DFT results

NaNi(CO₃)₂ (R3̄) | HSE06 | sizes of the largest moments within atomic spheres (Ni): 1.54 μB
GdCo2Ge2 (I4/mmm) | r2SCAN | electrons per atom (filled shells, Gd 5d): 2.3 | band centre from the Fermi level (filled shells, Gd 5d): -3.00 eV | electrons per atom (filled shells, Gd 4f): 7.1 | band centre from the Fermi level (filled shells, Gd 4f): -5.22 eV | electrons per atom (filled shells, Co 3d): 8.0 | band centre from the Fermi level (filled shells, Co 3d): -1.90 eV
NiRh₅Ga₄ (P4/mmm) | r2SCAN | net magnetic moment: 0.2 μB per atom
YRuPd₂B (P4/mmm) | r2SCAN | mean Bader basin volume (Y): 13.8 Å³ | mean Bader basin volume (Ru): 18.6 Å³ | mean Bader basin volume (Pd): 18.1 Å³ | mean Bader basin volume (B): 6.9 Å³